crystal	space group	method	result
V$_2$GaC	P6$_3$/mmc, #194	r2SCAN meta-GGA	tensile strain at maximum stress 20 %; c-axis ideal tensile strength σ$_{ideal}$ 33.4 GPa
W7Mo	Im-3m	r2SCAN meta-GGA	tensile strain at maximum stress 12 %; ideal tensile strength along ⟨100⟩ 31.6 GPa
Ni$_2$Mo$_3$O$_8$	P6$_3$mc, #186	r²SCAN+U	tensile strain at maximum stress 14 %; c-axis ideal tensile strength σ$_{ideal}$ 23.4 GPa
bcc Fe	Im-3m	r2SCAN meta-GGA	tensile strain at maximum stress 16 %; ideal tensile strength along ⟨100⟩ 8.70 GPa
Nb$_5$O$_7$	Cmmm, #65	r2SCAN meta-GGA	tensile strain at maximum stress 20 %; c-axis ideal tensile strength σ$_{ideal}$ 50.5 GPa